Crystal, Space group, Functional, Mean Bader basin volume (Sr) [Å³], Mean Bader basin volume (Ca) [Å³], Mean Bader basin volume (Ga) [Å³]
SrCa2Ga3, Cmmm, DFT-r2SCAN, 20.0, 15.2, 35.0